Simulation summary

Task: estimate the DFT (PBEsol) result for Cd₄S₂SeTe (P3m1) (remark: without LO-TO splitting).
Answer: ω_max(Γ) 285 cm-1